When a Ga atom (bonded to 4 O at 1.83 to 1.88 Å) in InGaZnO4 (amorphous, low density, 5.53 g/cm³) (quenched sample no. 3, free of defects) is calculated with LAK on r2SCAN geometries (remark: such values missed their lab check; a learned potential made the glass; the sign means little, as η is near 1), the ⁷¹Ga C_Q is 12.0 MHz.